DFT results

1. HfHgCu4 (F-43m): r²SCAN+SOC volume 14.0 Å³/atom
2. Cu2IrPt (Fm-3m), same cell size and shape as PtAgCu2: PBEsol mean distance to the nearest neighbour 2.601 Å, mean distance from the Ir site to its 8 nearest neighbours 2.601 Å
3. GaZn2PN4 (I-4), (001) in-plane biaxial strain of +1%: M06-SX calculated smallest direct gap 4.739 eV
4. Ba2SiS4 (P21/m): PBEsol static dielectric constant 12.8
5. InGa3Se4I4 (P1): r²SCAN+D3(BJ) (remark: doubtful) mean electron effective mass 0.41 m_e
6. Ru2N (R-3m), external pressure of 8 GPa: r2SCAN lattice constant a 2.727 Å, lattice constant c 15.01 Å, density 11.14 g/cm³, mean distance to the nearest neighbour 2.107 Å, mean distance from the Ru site to its 3 nearest neighbours 2.107 Å
7. Zr3Pt (Pm-3n): r2SCAN (remark: doubtful) electron-phonon coupling constant λ 1.179, electrons' mean free path at 300 K 1.306 nm
8. TiNiGe (Pnma), -0.75% biaxial strain in the (001) plane: r²SCAN+rVV10 volume 13.5 Å³/atom
9. Ga2MoVTa2 (P-4m2): LDA density of states within about 0.2 eV of the Fermi level 0.397 states/eV per atom
10. Ga2Sc4CN (P-3m1): PET-MAD-S 1.6 (machine-learned potential) lowest optical phonon at the zone centre (negative if imaginary) 67.30 cm⁻¹
11. NaGaO2 (I-42d), -1% biaxial strain in the (100) plane: r2SCAN static dielectric constant 7.1
12. ZrIn2F6 (P-3m1), (0001) in-plane biaxial strain of -2.4%: LDA energy relative to the unstrained cell 3.483 meV/atom, mean in-plane stress, positive in tension -1.161 GPa
13. VS2 (R-3m), on the lattice of NbS2: rVV10 net magnetic moment 0.33 μB/atom
14. PbGe2SSeTe (I4mm), on the lattice of Sn2PbSSeTe: PBEsol lowest optical phonon at the zone centre (negative if imaginary) -108.4 cm⁻¹
15. MgCd5ZnTe7 (R3m): r2SCAN hole mass (harmonic mean over directions) 0.279 m_e
16. AgPdTi2 (Fm-3m): PBEsol formation energy -0.16 eV/atom